Calculated properties

silicon (100)-(2×1) surface with one NH2 group and one hydrogen atom per dimer and the groups lined up on one side of the row, band of the antisymmetric Hf-Cl stretch of Cl bonded to Hf (mixed with the motion of the slab's own bonds; one mode per cell) at the reacting site after the step N-H* + HfCl4 → N-HfCl3* + HCl, in-plane cell area of 1.2 nm² by r2SCAN+rVV10 (remark: the product may have lower forms) → average bond length for the stretching mode 2.406 Å, bond-projected interatomic force constant in Cartesian coordinates 9.0 eV/Å²